{"formula": "C11b NbSi2", "sg": "I4/mmm", "case": "(101) surface", "xc": "r²SCAN", "work function [eV]": 4.85, "measured": "NbSi2 (P6222): work function 4.2 eV"}
{"formula": "ilmenite-type manganese metatitanate", "case": "(0001)-oriented surface", "xc": "r2SCAN+U", "ionization potential (IP) [eV]": 4.63}